triclinic ordered AlP0.2As0.6Sb0.2 in No. 1, neutral Al_i center, 30-atom cell, from the pure elements by MACE-MPA-0+D3(BJ) (machine-learned potential) => ΔEf 1.65 eV
orthorhombic TiVO4 in No. 65, neutral Va_O center (next to 2 Ti and 1 V), 24-atom cell, from the pure elements by DFT (PBE) => ΔEf 3.82 eV
rhombohedral ordered Mg0.5Hg0.5Se0.5Te0.5 in No. 160, neutral F_i center, 28-atom cell, from the pure elements by PET-MAD-S 1.6 (machine-learned potential) => ΔEf -3.92 eV
trigonal ordered Hg0.5Zn0.5Te in No. 156, neutral Te_Zn center (site 3 of 3), 36-atom cell, from the pure elements by DFT (PBE) => ΔEf 2.07 eV
GaAlO3 in R32, neutral Ga vacancy, 40-atom cell, from the pure elements by DFT (r2SCAN) => ΔEf 9.44 eV
trigonal ordered AlP0.25As0.5Sb0.25 in No. 156, neutral Va_Al center (next to 4 As), 32-atom cell, from the pure elements by MACE-MPA-0 (machine-learned potential) => ΔEf 3.44 eV
tetragonal Ag2O in No. 134, neutral O_i center, under +1.5% of biaxial strain in the (001) plane, 24-atom cell, Ag-rich by DFT (LDA) => ΔEf 0.70 eV
GeSiO4 in I-4, neutral Ge vacancy, 30-atom cell, from the pure elements by TPSS (remark: doubtful: it includes the strain energy of another functional's geometry) => ΔEf 9.16 eV